Calculated properties

With LAK on r2SCAN geometries, we obtain for an O atom (bonded to 2 Ga and 1 Zn; 3.57 Å from the defect) at an O vacancy (charge +2; the missing O was bonded to 1 In and 2 Zn; nearest metals Zn at 1.9 Å, Zn at 2.3 Å, In at 2.4 Å, Zn at 3.3 Å and In at 3.3 Å) in a-InGaZnO₄ model prepared by cooling at 270 K/ps (remark: such values missed their lab check; a learned potential made the glass) a nuclear quadrupole coupling constant C_Q of ¹⁷O of 4.30 MHz.